Q: What does r2SCAN on HSE06 geometries give for a substitutional La impurity at the Hf site in monoclinic HfO$_{2}$ (charge +1, spin 1, about C1 symmetry, nucleus: O with 3 Hf at 2.08 to 2.25 Å and 1 O at 2.29 Å, 2.29 Å from the atom with the most spin) (remark: a lower, rearranged state exists)?
A: The e²qQ/h for ¹⁷O is -6.31 MHz and the Voronoi atomic spin population ρ is 0.399 electrons.

Task: estimate the HSE result for an Ga3≡N• dangling bond near the Si$_{3}$N$_{4}$/polar GaN interfaces (0.8 Å into the GaN from interface 2, the N face, (000-1), of GaN against Si3N4, total charge 0, reaction: N-H + H′2 → N-H′ + HH′) (remark: one path at one site in one model; more than one step, with one saddle converged; not checked against measurements).
Answer: energy of the transition state with respect to a lone neutral passivated site and a free H$_{2}$ molecule 2.12 eV

Task: estimate the binary-encounter-Bethe (BEB) theory on Hartree-Fock orbitals with an ωB97M-V threshold result for gaseous RuCl2(CO)3 (name: tricarbonyldichlororuthenium) (remark: not checked against measurements; Hartree-Fock's electronic state may differ from DFT's).
Answer: total cross section for ionization by electron impact at 10 eV 0.0315 Å², total cross section for ionization by electron impact at 12 eV 0.607 Å², total cross section for ionization by electron impact at 15 eV 2.38 Å², total cross section for ionization by electron impact at 20 eV 5.53 Å², total cross section for ionization by electron impact at 30 eV 11.1 Å² and total cross section for ionization by electron impact at 50 eV 16.2 Å²

Task: estimate the r²SCAN result for a periodically ordered alloy containing 1 In_Ga per 4 Ga lattice sites in GaN in P6$_{3}$mc (wurtzite phase, neutral Ga$_{3}$InN$_{4}$ cell with P3m1 symmetry, In ordered in complete (0001) layers, under uniaxial tensile stress along [0001]).
Answer: [2$\bar{1}$$\bar{1}$0] lateral strain at a longitudinal tensile strain of 1% -0.2 %, [2$\bar{1}$$\bar{1}$0] lateral strain at a longitudinal tensile strain of 2.5% -0.5 %, [2$\bar{1}$$\bar{1}$0] lateral strain at a longitudinal tensile strain of 5% -0.9 %, [2$\bar{1}$$\bar{1}$0] lateral strain at a longitudinal tensile strain of 7.5% -1.2 %, [2$\bar{1}$$\bar{1}$0] lateral strain at a longitudinal tensile strain of 10% -1.5 % and [2$\bar{1}$$\bar{1}$0] lateral strain at a longitudinal tensile strain of 12.5% -1.6 %